{"formula": "Y3Mg2", "sg": "#123", "case": "neutral yttrium self-interstitial, 40-atom cell, Y-rich growth conditions", "xc": "DFT-PBEsol", "E_form [eV]": 2.59}
{"formula": "Na4NiTeO6", "sg": "P-1", "case": "neutral O vacancy (site 3 of 6), 48-atom cell, from the pure elements", "xc": "SCAN+rVV10", "remark": "doubtful: it includes the strain energy of another functional's geometry", "E_form [eV]": 3.48}
{"formula": "ordered Nb2CSi0.5Sn0.5", "sg": "#187", "case": "neutral silicon antisite on the carbon site, pure-element reservoirs, 32-atom supercell", "xc": "MS-B86bl", "remark": "doubtful: it includes the strain energy of another functional's geometry", "E_form [eV]": 2.55}
{"formula": "RhLiNa2H6", "sg": "#164", "case": "neutral lithium monovacancy, pure-element reservoirs, 60-atom supercell", "xc": "hybrid DFT (HSE06)", "remark": "doubtful: it includes the strain energy of another functional's geometry", "E_form [eV]": 4.76}
{"formula": "Zr2MoRh", "sg": "Fm-3m", "case": "neutral Zr-on-Rh antisite, 32-atom cell, from the pure elements", "xc": "LAK", "remark": "doubtful: it includes the strain energy of another functional's geometry", "E_form [eV]": 2.54}
{"formula": "AlGa3Ag", "sg": "#186", "case": "neutral silver monovacancy, pure-element reservoirs, 40-atom supercell", "xc": "DFT-PBEsol", "E_form [eV]": 0.48}
{"formula": "HfSc3Mg2", "sg": "#123", "case": "neutral magnesium monovacancy, pure-element reservoirs, 24-atom supercell", "xc": "rev-vdW-DF2", "remark": "doubtful: it includes the strain energy of another functional's geometry", "E_form [eV]": 1.82}
{"formula": "Mg3Ni4P4", "sg": "C2/m", "case": "neutral Ni-on-Mg antisite (6-fold site), 33-atom cell, from the pure elements", "xc": "DFT-PBEsol", "E_form [eV]": 1.07}